First-principles data

compound & symmetry & method & remark & energy of mixing ΔE$_{mix}$ (reference states: YGaO$_{3}$ and YAlO$_{3}$, both in space group Pnma) [meV per atom] \\
\hline
Y$_{4}$AlGa$_{3}$O$_{12}$ & P$\bar{1}$ & LDA & doubtful: it includes the strain energy of another functional's geometry & 4.875 \\